Calculated properties

bixbyite indium sesquioxide, indium-site nickel, charge -1, spin 1, on the In site with 6 O at a mean 2.18 Å, about S6 symmetry, nucleus: Ni with 6 O at 2.15 Å, part of the defect and with the most spin | DD-PBE0 on HSE06 geometries (remark: transition-metal guests' couplings missed their lab check; the orbital term is left out, and may be large) | axial nickel-61 hyperfine coupling constant b (convention A∥ = a + 2b): 6.91 MHz
CH2C(C)C(C)CH2 adsorbed on Ru(0001) precovered with 11.8 O per nm², 1.02 nm² cell | rev-vdW-DF2 | shortest C-Ru distance (adsorbate C, surface Ru): 2.00 angstrom | longest C-C bond length in the adsorbate: 1.51 angstrom
SiOCH model surface of methylated a-SiO2 (2.8 Si-CH3/nm², 1.4 OH/nm²), (1-ethyl-1,4-cyclohexadiene)(ethylbenzene)ruthenium adsorbed, lateral cell area 1.45 nm², under 10 Pa of gas | transition-state theory on rev-vdW-DF2//r2SCAN+rVV10 (remark: not checked against measurements; one patch of a glass that a learned potential made; the slab may have a lower form) | log₁₀ of the equilibrium fractional surface coverage of the undissociated molecule at 250 °C, reactions excluded: -7.9
intermediate formed when Ta(CH3)3Cl2 undergoes gas-phase ligand exchange with BH3 to yield TaH(CH3)3Cl and BH2Cl, singlet, both breaking and forming bonds present | r2SCAN-D4//ωB97X-D3(BJ) (remark: not checked against measurements) | enthalpy minus the summed enthalpies of the isolated reactants, all at 298 K: -79.2 kJ/mol
fluorinated β-Ga2O3(010), with 11.6 F per nm², reaction Ga* + 3 F* + NH3(g) → Ga vacancy + GaF3(NH3)(g) at a top Ga atom (originally bonded to 3 F and 2 O), 1.37 nm² cell | HSE06-D3(BJ)//r2SCAN+rVV10 (remark: not checked against measurements; the surface is metastable, as it has a lower form) | overall ΔE per removed atom: 2.70 eV
a single Co adatom on Si(111), with one F on each top Si atom | rev-vdW-DF2 (remark: the same calculation in r2SCAN+rVV10 missed its lab check on barriers; the adatom is metastable, as it's lower once it enters or rearranges the surface; it may sink or react before it hops; it lies within the top layers, so is no ordinary adatom; an idealized termination) | hopping diffusion barrier E_hop along the lowest-barrier direction: 2.322 eV
Cu(hfac)(vtms) adsorbed on Al-terminated θ-CuAl2(001), hfac: hexafluoroacetylacetonate, vtms: vinyltrimethylsilane, SiC5H12 | detailed balance with unit sticking on RPBE//rev-vdW-DF2 (remark: the same calculation in rev-vdW-DF2 missed its lab check on binding energies) | common logarithm of the desorption rate coefficient k_des in s⁻¹ at 200 °C: 6.6 | common logarithm of the desorption rate coefficient k_des in s⁻¹ at 300 °C: 8.8 | common logarithm of the desorption rate coefficient k_des in s⁻¹ at 400 °C: 10.3
isolated neutral H–Hf atom pair, most stable electronic state found within the spin-unrestricted approach | scalar-relativistic r2SCAN | expectation value of the S² operator with the atoms 1.3 Å apart: 1.21 | expectation value of the S² operator with the atoms 1.4 Å apart: 1.25
N(CH3)2 adsorbed on Ni/Si-terminated NiSi(111) | rev-vdW-DF2 | shortest N-Si distance (adsorbate N, surface Si): 1.73 angstrom | longest C-H bond length in the adsorbate: 1.11 angstrom | longest C-N bond length in the adsorbate: 1.46 angstrom
monoclinic hafnium dioxide [No. 14], vacancy-mediated nitrogen diffusion on the oxygen sublattice, path: the lowest for long-range travel along one line, charge -1 | GGA-PBEsol (remark: not checked against measurements) | migration barrier: 2.93 eV
gaseous IrCl(OH), name: chloro(hydroxo)iridium | CCSD(T)//ωB97X-D3(BJ) (remark: not checked against measurements; not a one-electron transition, so may not be a spectrum's first strong band) | ionization energy without geometry relaxation: 9.68 eV
interstitial H at the Σ9 (221)[1-10] STGB in RuAl (CsCl type), one segregated atom for every 0.80 nm² of boundary | GGA-PBEsol (remark: not checked against measurements) | E_seg at the most stable site, relative to a bulk RuAl interstitial site (negative = bound): -0.43 eV